DFT results

formula & space group & method & unscreened plasma frequency [eV] & RMS Fermi velocity [×10⁵ m/s] & λ × ρ$_{0}$ [×10⁻¹⁶ Ω m²] & charge-current spin polarization P$_{j}$ [%] \\
\hline
NbMo2Cr & F-43m & r2SCAN meta-GGA & 5.70 & 6.62 & 10.8 & -59 \\